When *BH2OC(CF3)(CHC(CF3)(O)) dissociation to *hfac + *BH2 on Ru(0001) (hfac: hexafluoroacetylacetonate) is calculated with harmonic transition-state theory on RPBE//rev-vdW-DF2, the log10 of the forward rate constant in s⁻¹ (200 °C) is 5.0, the log10 of the forward rate constant in s⁻¹ (300 °C) is 6.4, the log10 of the forward rate constant in s⁻¹ (400 °C) is 7.4, the log10 of the backward rate constant in s⁻¹ (300 °C, per site at unit coverages) is 8.7 and the log10 of the reaction probability per collision from the gas (300 °C) is -4.9.
When the gas-phase reaction Fe(C2Me2)(CO)4 → Fe(C2Me2)(CO)3 + CO (C2Me2: 2-butyne) is calculated with a collision-limit estimate on r2SCAN-D4//PBE0-D3(BJ) (remark: not checked against measurements), the log10 of an upper bound on the high-pressure rate constant in s⁻¹ (200 °C) is 9.3, the log10 of an upper bound on the high-pressure rate constant in s⁻¹ (300 °C) is 10.8 and the log10 of an upper bound on the high-pressure rate constant in s⁻¹ (400 °C) is 11.8.
When the gas-phase dissociative electron attachment e⁻ + Ga(acac)3 → Ga(acac)2⁻ (rearranged) + acac (acac: acetylacetonato) is calculated with PBE0-D3(BJ)//ωB97X-D3(BJ) (remark: not checked against measurements), the thermochemical threshold energy at 0 K is 2.32 eV.
When wz-AlN with a cation-site In concentration of 8.33% ((0001) thin film under -3% biaxial strain, one quasirandom Al44In4N48 supercell) is calculated with r2SCAN+rVV10 (remark: not checked against measurements), the lattice constant a is 3.044 Å and the lattice constant c is 5.119 Å.
When the gas-phase ion-pair formation e⁻ + SeH(vinyl) → SeH⁻ + C2H3⁺ + e⁻ is calculated with r2SCAN-D4//ωB97X-D3(BJ) (remark: not checked against measurements), the thermochemical threshold energy at 0 K is 9.61 eV.
We ran PBEsol on HSE06 geometries on a Si vacancy (charge 0; 1.8 Å into the Si from the interface; nearest its centre are O at 1.2 Å, Si at 2.2 Å and Si at 2.3 Å) in a stack of Si4O5N2/Si(001) stack (remark: atoms' shifts narrowly missed their lab check; one small model of the interface; atoms move off their sites) and found that its initial-state O 1s binding-energy shift caused by the defect (one atom 1.2 Å from the defect's centre) is 0.12 eV, its initial-state Si 2p binding-energy shift caused by the defect (one atom 2.2 Å from the defect's centre) is 0.61 eV, its initial-state Si 2p binding-energy shift caused by the defect (one atom 2.3 Å from the defect's centre) is -1.11 eV, its initial-state Si 2p binding-energy shift caused by the defect (one atom 2.4 Å from the defect's centre) is 0.22 eV, its initial-state O 1s binding-energy shift caused by the defect (one atom 3.1 Å from the defect's centre) is 0.19 eV and its initial-state Si 2p binding-energy shift caused by the defect (one atom 3.6 Å from the defect's centre) is -0.03 eV.
We ran PBEsol ΔSCF on HSE06 geometries on a Si atom (bonded to 4 O at 1.62 to 1.64 Å; 1.8 Å into the amorphous SiO2 from the Si0.75Ge0.25/SiO2 interface at the channel's upper face) in a stack of HfO2/SiO2 on strained Si0.75Ge0.25(001) with the in-plane lattice constant of Si (remark: atoms' shifts narrowly missed their lab check; one small model of the interface; the alloy is an ordered stand-in; the frozen core made Si's shifts 12% too large in test molecules; includes this model's interface dipole) and found that its core-level Si 2p binding-energy shift (relative to the mean line inside the Si0.75Ge0.25) is 3.40 eV, its initial-state part of the Si 2p shift (relative to the mean line inside the Si0.75Ge0.25) is 1.51 eV and its final-state (screening) part of the Si 2p shift (relative to the mean line inside the Si0.75Ge0.25) is 1.89 eV.
When the mean line of the regular O atoms inside the amorphous HfO2 in a stack of HfO2 on In-terminated InAs(001) is calculated with PBEsol on HSE06 geometries (remark: one small model of the interface), the standard deviation over atoms of the initial-state O 1s shift is 0.28 eV.
We ran DFT-HSE06 on B_{i} diffusion in cubic Sc2O3 (path: the lowest for long-range travel, charge +3) (remark: not checked against measurements) and found that its migration barrier is 2.26 eV.
We ran PBEsol ΔSCF on r2SCAN+rVV10 geometries on an O atom (bonded to V; accepting an H bond from O) of intact adsorbed VOCl3 on α-cristobalite SiO2(101) surface with 4.9 single silanol groups per nm² (at a coverage of 0.61/nm²) (remark: its lab check passed, but had no case like this) and found that its core-level O 1s binding energy (from the vacuum level of the adsorbate-free surface, calibrated to one measured line) is 537.57 eV and its core-level O 1s binding-energy shift (relative to the substrate's own line) is -0.37 eV.
When the gas-phase reaction SnEt4 + NH3 → SnEt3(NH2) + C2H6 is calculated with PBE0-D3(BJ) (remark: not checked against measurements; the barrier from the reactants' complex may be much higher), the activation enthalpy at 298 K (one step, from separated reactants) is 158.4 kJ/mol and the activation entropy at 298 K and 1 bar (one step, from separated reactants) is -145 J/(mol K).
When the aqueous cleavage of the Si-N bond of Si(NHSiH3)(OH)2-NHSiH3 (a cluster model of silicon nitride) by water (3 further explicit waters, in pure water, associative path) is calculated with LC-ωPBE-D3(BJ)/SMD//B3LYP-D4 (remark: this method missed its lab check), the Gibbs energy of the reactant complex relative to the separated reactants (25 °C) is 12.9 kJ/mol, the Gibbs energy of the first transition state relative to the separated reactants (Si-O forms and 2 H transfers, 25 °C) is 90.6 kJ/mol, the Gibbs energy of the first intermediate relative to the separated reactants (adduct, 25 °C) is 90.6 kJ/mol, the Gibbs energy of the second transition state relative to the separated reactants (H transfer, 25 °C) is 91.7 kJ/mol, the Gibbs energy of the second intermediate relative to the separated reactants (adduct, 25 °C) is 24.5 kJ/mol and the Gibbs energy of the product complex relative to the separated reactants (25 °C) is -11.1 kJ/mol.